DFT results

GGA-PBEsol predicts that CrB-type CaSi in Cmcm (remark: doubtful) has a mean Fermi velocity of 3.435 10⁵ m/s.
GGA-PBEsol gives neodymium hexaboride in Pm-3m a density of states within about 0.2 eV of the Fermi level of 2.003 states/eV per atom, a spin polarisation near the Fermi level of 96.31 %, a shear modulus (Hill average) of 114.1 GPa, a Young's modulus (Hill average) of 279.3 GPa, an elastic constant C11 of 477.1 GPa and an elastic constant C12 of 14.15 GPa. Experiment gives NdB6 (Pm-3m) a C11 of 469 GPa (single crystal, 200 K, ultrasonic) and a C12 of 73 GPa (single crystal, 200 K, ultrasonic).
SevenNet-0 (machine-learned potential) predicts that BaSrRu2O6 in Amm2 (under uniaxial strain of +0.5% in the [100] direction) has an energy relative to the unstrained cell of 0.169 meV/atom and a uniaxial stress, positive in tension of 0.815 GPa.
PET-MAD-S 1.6 (machine-learned potential) gives B2 PdIn (external pressure of 7.5 GPa) a volume of 17 Å³/atom.
HSE06@PBE gives double perovskite Ba2CaTeO6 a theoretical smallest direct gap of 5.085 eV.
MACE-MPA-0 (machine-learned potential) gives SrCaScTcO6 in F-43m a formation energy of -2.7 eV/atom.
GGA-PBEsol predicts that GeSiO4 in C2221 ((010) plane strained biaxially by +1%) has a lattice constant a of 7.136 Å, a lattice constant b of 7.054 Å, a lattice constant c of 7.077 Å, a density of 3.071 g/cm³, a mean distance to the nearest neighbour of 1.648 Å and a shortest distance from Si to its first shell of neighbours of 1.628 Å.
LAK predicts that TaAlB4 in Pmmm has a density of states within about 0.2 eV of the Fermi level of 0.165 states/eV per atom.